Task: estimate the r2SCAN+rVV10 result for TlAuBr4 (C2/c, monoclinic).
Answer: cell volume per atom 31 Å3/atom